Computed values

- amorphous InZnO_x (In/Zn = 1/3), In atom (with a share of the trapped electrons; neighbours O at 2.21, 2.24 and 2.31 Å; nearest metal Zn at 2.84 Å; 2.73 Å from the defect) at interstitial H (charge -1; as a hydroxyl; nearest metals Zn at 2.3 Å, Zn at 2.4 Å, Zn at 2.4 Å, In at 2.7 Å and Zn at 2.8 Å): r2SCAN meta-GGA (remark: such values missed their lab check, which had only other elements; a learned potential made the glass; it may ionize in a larger cell; metals trap two of the electrons, and in HSE06 such forms are almost never as stable as charge +1; includes a lasting rearrangement of the glass) ¹¹⁵In nuclear quadrupole coupling constant (C_Q) 318 MHz, η_Q 0.51
- unsupported (001) nanosheet comprising 6 cationic layers of orthorhombic Pca21-ZrO2, polar c axis, 1×2 cell, 2 OH⁻ on the P+ face and 2 H⁺ on the P− face, 2 Y_Zr + 1 V_O per 53 Å² cell, Y in the outermost cation layer of the P+ face: r²SCAN+rVV10 (remark: not checked against measurements; includes a lasting rearrangement of the host; sensitive to the arrangement of H) vacuum-level step change ΔΔE_vac (doped minus undoped, positive minus negative side of the polarisation) 0.20 eV
- cubic Y2O3, (Si_Y + N_O) complex, charge -1, spin 1/2, on the Y site with 6 O at a mean 2.28 Å, about C1 symmetry, nucleus: O with 1 Si at 1.69 Å and 3 Y at 2.50 to 2.78 Å, 2.62 Å from the atom with the most spin: r²SCAN on HSE06 geometries (remark: this charge is never the stable one) nuclear quadrupole coupling constant of ¹⁷O -4.00 MHz, Voronoi atomic spin population ρ 0.048 electrons
- Al3Pt2 (P-3m1), unsupported 1.9-nm-thick nanosheet with (10-10) faces, made, 16 atomic planes, both outermost planes Al, [0001] transport at 300 K: PBEsol on rescaled r²SCAN geometries (remark: not checked against measurements) ballistic conductance per unit width 6.23 G₀/nm, Sharvin conductance per unit area 0.255 ×10¹⁵ S/m², ballistic conductance per unit area relative to bulk 0.773, conductivity relative to bulk at the same constant relaxation time 0.629
- MgF2 in its bulk form (P42/mnm), etch reaction MgF2(s) + NH3(g) → MgF(NH2)(g) + HF(g): rev-vdW-DF2//r²SCAN+rVV10 (remark: only r2SCAN+rVV10 has a lab check's verdict) overall reaction energy per atom removed 5.11 eV
- amorphous InZnO_x (In/Zn = 1/2), O atom (of a hydroxyl; neighbours In at 2.12 Å (which has 6 O), In at 2.14 Å (6 O); H at 0.978 Å; 0.98 Å from the defect) at interstitial H (charge +1; as a hydroxyl; nearest metals Zn at 2.3 Å, In at 2.5 Å, In at 2.6 Å, In at 2.8 Å and In at 2.9 Å), broadened by 1 eV, energy scale aligned to the experimental peak of ZnO: r²SCAN with a full core hole (remark: not checked against measurements; a learned potential made the glass) O K-edge absorption intensity at the top of peak 1 of 4 (as a cross section) 0.68 Mb, O K-edge XAS peak cross-section (peak 2 of 4) 0.96 Mb, O K-edge NEXAFS cross section at the 3rd of 4 maxima 1.00 Mb, σ_peak (O K-edge, peak 4 of 4) 1.06 Mb
- bare monoclinic HfO2(001), etch step SOCl2(g) → Cl (on 2 Hf) + SOCl (on 2 Hf and 1 O), with the surface's Hf-O parted (SOCl2 breaking its S-Cl bond), 1.06 nm² cell: RPBE//r²SCAN+rVV10 (remark: not checked against measurements; the surface is metastable, as it has a lower form) adsorption energy E_ads prior to reaction, with negative values for exothermic adsorption -0.05 eV, reaction energy from the separated reactants to the product -1.28 eV
- 4H-SiC, (V_C + Ge_Si) complex, hk pair with h on the Si sublattice and k on the C sublattice, net magnetic moment 1 μB when the charge is +1 and 0 μB when it is 0: DD-r²SCAN (remark: a lower electronic state was found; such values missed their lab check) Franck–Condon shift d_FC in charge state +1, from the geometry of charge state 0 0.71 eV, S (q = +1, from the q = 0 geometry) 18, accepting-mode phonon energy ħΩ for charge state +1, along the +1/0 configuration coordinate 35 meV, Franck–Condon shift d_FC in charge state 0, from the geometry of charge state +1 0.66 eV, S (q = 0, from the q = +1 geometry) 16, accepting-mode phonon energy ħΩ for charge state 0, along the +1/0 configuration coordinate 37 meV
- near-interface V_Si at SiO2/relaxed Si0.5Ge0.5(001), distance 8.9 Å into Si0.5Ge0.5 from interface 2, 2 Ge + 2 Si coordinated site, E_F at VBM of Si0.5Ge0.5, elemental Si reference: HISS (remark: one site in one model; not checked against measurements) ΔH_f (q = +1) 4.16 eV, ΔH_f (q = 0) 4.21 eV, ΔH_f (q = -2) 5.68 eV, ΔH_f (q = -4) 8.61 eV
- Al(CH3CH(CH2)CH3)2(Me-amd) adsorbed on Al-terminated NiAl(100), Me-amd: N,N'-dimethylacetamidinate: detailed balance with unit sticking on rev-vdW-DF2 (remark: this method missed its lab check on binding energies; some starts fell apart, so it may be short-lived) log10(k_des/s⁻¹) at 200 °C -10.3, log10(k_des/s⁻¹) at 300 °C -4.6, log10(k_des/s⁻¹) at 400 °C -0.7
- gas-phase ligand exchange NiCl2 + Si(CH3)3(N(CH3)2) → Ni(N(CH3)2)Cl + SiCl(CH3)3: CCSD(T)//ωB97X-D3(BJ) (remark: not checked against measurements; a large T1 diagnostic) 298 K reaction enthalpy 1.4 kJ mol⁻¹
- amorphous La2Si2O7, reaction La-O + NH3 → La-NH2 + H-O of one molecule with one La-O bond, at one 2.68 Å bond picked as typical, with the attacked La bonded to 7 O, and the leaving O to 1 Si and 3 La at angles of 88°, 102° and 105° to the bond: r²SCAN on r²SCAN+rVV10 geometries (remark: barely checked against measurements; a learned potential made the glass; other bonds change too; probably about 0.2 eV too low, to judge by coupled cluster on molecules; the search is unsure in glasses with a metal; includes a lasting rearrangement of the glass; a higher saddle may lie on the way) reaction barrier measured from the free molecule and the empty glass 2.06 eV
- Ca and Hf co-doped wurtzite AlN (16.7% and 16.7% of cation sites, respectively), film orientation (0001), +3% biaxial strain, single quasi-random Al32Ca8Hf8N48 supercell, lowest unconstrained path located for switching 48 formula units: HSE06 on r²SCAN+rVV10 geometries (remark: not checked against measurements) polarisation switching barrier 35.8 meV per formula unit
- zinc-blende Si0.5Ge0.5, Ir_Si, alloy with ordered site occupancy, spin-only moment 1 μ_B at charge state 0, 0 μ_B at charge state -1: DD-r²SCAN (remark: the same atoms are lower as another defect; the spin is unsure; such values missed their lab check) Franck–Condon shift d_FC in charge state 0, from the geometry of charge state -1 0.18 eV, S (q = 0, from the q = -1 geometry) 14, accepting-mode phonon energy ħΩ for charge state 0, along the 0/-1 configuration coordinate 13 meV, Franck–Condon shift d_FC in charge state -1, from the geometry of charge state 0 0.16 eV, S (q = -1, from the q = 0 geometry) 13, accepting-mode phonon energy ħΩ for charge state -1, along the 0/-1 configuration coordinate 12 meV
- reaction cyclo[CH2CH2CH2CHCHCH]* → chd* + H* on Si/Ti-terminated C54-TiSi2(131) (axes a < b < c), chd: 1,3-cyclohexadiene: harmonic transition-state theory on rev-vdW-DF2 (remark: this method missed its lab check on barriers) log10 k_fwd (s⁻¹) at 200 °C 9.9, log10 k_fwd (s⁻¹) at 300 °C 10.3, log10 k_fwd (s⁻¹) at 400 °C 10.7, log10 of the reverse rate coefficient in s⁻¹ per surface site at 300 °C, for unit coverages of the reacting species 10.1
- amorphous InGaZnO4 of low density (5.53 g/cm³), O atom (of a hydroxyl; neighbours Ga at 1.92 Å (which has 5 O), Zn at 2.09 Å (4 O), Zn at 2.13 Å (4 O); H at 0.979 Å; 0.98 Å from the defect) at interstitial H (charge +1; as a hydroxyl; nearest metals Zn at 2.4 Å, Zn at 2.4 Å, Zn at 2.4 Å, Ga at 2.4 Å and In at 2.7 Å), 1 eV broadening, energy scale calibrated to ZnO's measured peak: LAK with a full core hole on r²SCAN geometries (remark: not checked against measurements; a learned potential made the glass) O K-edge absorption intensity at the top of peak 1 of 2 (as a cross section) 1.47 Mb, O K-edge XAS peak cross-section (peak 2 of 2) 1.42 Mb
- amorphous GaZnO_x (Ga/Zn = 1/2), O atom (bonded to 2 Ga and 2 Zn; 2.49 Å from the defect) at an O vacancy holding one H (charge -1; as H on metal; the missing O was bonded to 1 Ga and 3 Zn; nearest metals Ga at 1.7 Å, Zn at 1.9 Å, Zn at 2.1 Å, Zn at 2.3 Å and Ga at 3.5 Å): r2SCAN meta-GGA (remark: such values missed their lab check; a learned potential made the glass; metals trap two of the electrons, and in HSE06 such forms are almost never as stable as charge +1; the sign means little, as η is near 1) NQCC C_Q for ¹⁷O -2.14 MHz, η_Q 0.99
- alpha-quartz SiO2 (P3221), F on O's site next to interstitial H, net spin 1 μB at charge +1 and 0 μB at charge 0: DD-r²SCAN (remark: one charge is never the lowest (negative U)) ΔQ (+1/0) 5.63 amu^½ Å, ΔR_max between charge states +1 and 0 0.77 Å
- gaseous Rh(C2H4)(CO), name: carbonyl(ethylene)rhodium: G0W0@ωB97X-D3(BJ)//ωB97X-D3(BJ) (remark: not checked against measurements) binding energy of occupied level 1 counted down from the HOMO, degenerate levels counted once 8.1 eV, binding energy of occupied level 2 counted down from the HOMO, degenerate levels counted once 8.2 eV, binding energy of occupied level 3 counted down from the HOMO, degenerate levels counted once 8.5 eV, binding energy of occupied level 4 counted down from the HOMO, degenerate levels counted once 8.8 eV, binding energy of occupied level 5 counted down from the HOMO, degenerate levels counted once 9.3 eV, binding energy of occupied level 6 counted down from the HOMO, degenerate levels counted once 10.9 eV
- surface Al(CH3)3 splitting into Al(CH3)2 and CH3, all adsorbed, on Al/Sc-terminated Al3Sc(111) precovered with 2.5 acac per nm², 2.03 nm² cell, acac: acetylacetonate: r²SCAN+rVV10//rev-vdW-DF2 (remark: this method puts whole depositions too far uphill; the layer rearranges into a higher form than its reference, and a lower one may exist) Δ_rE for separately adsorbed species -0.52 eV
- amorphous indium gallium zinc oxide with an atomic ratio of In:Ga:Zn = 3:2:1, O atom (neighbours Ga at 2.07 Å (which has 5 O), In at 2.13 Å (6 O), In at 2.16 Å (6 O), In at 2.27 Å (6 O)), pristine structure from quench run 7, 1 eV line broadening, absolute energy scale set by the measured peak of ZnO: LAK with a full core hole on r²SCAN geometries (remark: such values missed their lab check; a learned potential made the glass) photon energy at which the O K-edge absorption cross section first reaches 0.25 Mb 531.87 eV, center of gravity of the O K-edge absorption from 528 to 548 eV 538.47 eV, O K-edge XAS peak position (1st of 2 peaks) 533.9 eV, energy of the 2nd of 2 peaks in the O K-edge XANES 538.3 eV
- a 5-atom Pd cluster on Ag(111), lowest flat-lying form: r²SCAN+rVV10 shortest Pd-Pd internuclear distance in the cluster 2.68 Å, d_min(Ag_surf) 2.67 Å, Bader charge transfer from the cluster to the support (positive when the cluster loses electrons) -0.62 e, Hirshfeld net spin population N↑ − N↓ of the cluster 0.0 μB, energy to detach the cluster from the support with its shape held frozen (positive if bound) 9.90 eV
- dissociation of adsorbed Si2H6 into adsorbed SiH3SiH2 and H on the Br-covered, Si-terminated Mo3Si(110) surface (7.4 Br nm⁻²), slab area 1.35 × 10⁻¹⁴ cm² per cell: harmonic transition-state theory on RPBE//rev-vdW-DF2 (remark: the layer rearranges into a higher form than its reference, and a lower one may exist; the reactant is unbound in this method, so this means little) log10 k_fwd (s⁻¹) at 200 °C -7.0, log10 k_fwd (s⁻¹) at 300 °C -3.9, log10 k_fwd (s⁻¹) at 400 °C -1.7
- monoclinic HfO2(001) between Ti3AlC(001) electrodes, C atom (bonded to 6 Ti at 2.03 to 2.16 Å; 4.1 Å from the defect's centre; 2.0 Å into the electrode from the electrode's outer plane) at N on C's site (2.1 Å into the electrode from the electrode's outer plane) in a stack: r²SCAN ΔSCF (remark: atoms' shifts narrowly missed their lab check; one small model of the interface; the stack's own moments are left out) C 1s core-level shift relative to the same atom in the defect-free structure 0.02 eV